Simulation summary

r²SCAN+rVV10 gives an unsupported (101) nanosheet comprising 8 cationic layers of orthorhombic Pca21-HfO$_{2}$ (polar axis c, with 1 × (F⁻ added on the positive face and O replaced by F on the negative face) per 36 Å² cell) (remark: not checked against measurements; the k-mesh can miss a band edge) an ionisation energy of the positively polarised face of 6.89 eV, an ionization potential of the negatively polarized surface of 7.50 eV, an electron affinity (positive polarization face) of 2.50 eV, an EA (negative polar face) of 3.11 eV and a calculated E$_{gap}$ (counting any surface states) of 4.39 eV.

HSE06 on r²SCAN+rVV10 geometries predicts that a free-standing (001) film of 3 cation layers cut from polar orthorhombic (Pca21) Hf0.5Zr0.5O2 (polar axis c, Hf and Zr in alternate planes, bare) (remark: this method missed its lab check; it may have no barrier to the lower form; only metastable; the k-mesh can miss a band edge) has a bulk-referenced ionization potential of the positively polarized surface of 6.97 eV and an ionization energy from the bulk VBM at the negative polar surface of 9.55 eV.

one-shot HSE06 on r²SCAN+rVV10 orbitals and geometries predicts that a free-standing (011) film of 8 cation layers cut from monoclinic (P21/c) ZrO2 (with 3 × (O replaced by 2 F) on each face per 38 Å² cell) (remark: this method missed its lab check; the k-mesh can miss a band edge) has a bulk-referenced ionization potential (average of the two surfaces) of 10.37 eV.